With r2SCAN+D3(BJ), we obtain for ZrTeS$_2$ (space group Pm) (+1% biaxial strain parallel to (001)) a largest S–ligand distance in the first coordination shell of 3.176 Å and a strain along the (001) plane normal of -0.750 %.
With DFT (r2SCAN), we obtain for PdS2 (space group Pnnm) (+1.2% biaxial strain in the (100) plane) a largest S–ligand distance in the first coordination shell of 2.023 Å and a strain along the (100) plane normal of -1.371 %.
Calculations on C$_{22}$H$_{12}$S$_4$ (space group P$\bar{1}$) with HSE06+D3 yield a largest S–ligand distance in the first coordination shell of 1.743 Å.
Calculations on Zn$_3$STe$_2$ (space group C222) with hybrid DFT (HSE06) yield a largest S–ligand distance in the first coordination shell of 2.464 Å.
With DFT (PBEsol), we obtain for Ge$_6$S$_3$Se$_2$Te (space group Cm) (+1.2% biaxial strain parallel to (001)) a largest S–ligand distance in the first coordination shell of 3.092 Å and a strain along the (001) plane normal of -0.829 %.
Calculations on C26H12S8 (space group P-1) (at 1 GPa) with rVV10 yield a largest S–ligand distance in the first coordination shell of 1.772 Å and a volume change of -5.715 %.
With hybrid DFT (HSE06), we obtain for chalcostibite CuSbS$_2$ (space group Pnma) (pressurized to 4.5 GPa) a largest S–ligand distance in the first coordination shell of 2.427 Å and a volume change of -7.107 %.
Calculations on V$_2$MoS$_8$ (space group Cmm2) (pressurized to 1.5 GPa) with r2SCAN+D3(BJ) yield a largest S–ligand distance in the first coordination shell of 2.377 Å and a volume change of -5.687 %.
Calculations on C$_{28}$H$_{30}$O$_2$S$_2$ (space group P$\bar{1}$) with r2SCAN+D3(BJ) yield a largest S–ligand distance in the first coordination shell of 1.747 Å.
With HSE06+D3, we obtain for Se$_2$S (space group P1) (-3.6% biaxial strain parallel to (001)) a largest S–ligand distance in the first coordination shell of 2.188 Å and a strain along the (001) plane normal of 2.273 %.
Calculations on C$_{51}$H$_{33}$Cl$_3$O$_4$S$_4$ (space group P1) with rVV10 yield a largest S–ligand distance in the first coordination shell of 1.767 Å.
With DFT (r2SCAN), we obtain for TaWS5 (space group C2/c) (at 4.5 GPa) a largest S–ligand distance in the first coordination shell of 2.958 Å and a volume change of -4.552 %.
Calculations on Al8C2S7O (space group Cm) (+1.5% biaxial strain in the (010) plane) with hybrid DFT (HSE06) yield a largest S–ligand distance in the first coordination shell of 2.401 Å and a strain along the (010) plane normal of -0.775 %.
Calculations on TiPt$_3$S$_3$Te$_4$Se (space group Cm) (+2.4% biaxial strain parallel to (100)) with r2SCAN+D3(BJ) yield a largest S–ligand distance in the first coordination shell of 2.459 Å and a strain along the (100) plane normal of -3.447 %.
Calculations on NbS$_3$-I (space group P$\bar{1}$) (+0.8% biaxial strain parallel to (001)) with HSE06+D3 yield a largest S–ligand distance in the first coordination shell of 2.663 Å and a strain along the (001) plane normal of -0.483 %.
Calculations on MoS$_3$ (space group Pnma) (-1.2% biaxial strain parallel to (001)) with r2SCAN+rVV10 yield a largest S–ligand distance in the first coordination shell of 2.545 Å and a strain along the (001) plane normal of 1.058 %.